DFT results

crystal  space group  experiment  method  result
4H-GaN  -  GaN (wurtzite, P63mc): density 6.095 g/cm³ (300 K), cohesive energy 203 kcal/mol  r2SCAN meta-GGA  D_calc 6.09 g/cm^3; energy above the lowest-energy combination of other phases -621 meV atom⁻¹; crystal binding energy relative to isolated atoms 4.44 eV atom⁻¹
Ca4CrV3O12  P-1  -  r2SCAN meta-GGA  D_calc 4.36 g/cm^3; energy above the lowest-energy combination of other phases 16 meV atom⁻¹; crystal binding energy relative to isolated atoms 5.97 eV atom⁻¹; total density of states (TDOS) at E_F 0.17 per eV per atom